First-principles data

Compound  Case  Functional  Remark  Energy barrier for polarization reversal [meV per 4-atom cell]
SnS-structured monolayer SiSe  uniform polarization reversal at fixed lattice  PBEsol  not checked against measurements; the gap closes away from the polar form, so it's sensitive to the k-mesh  47.16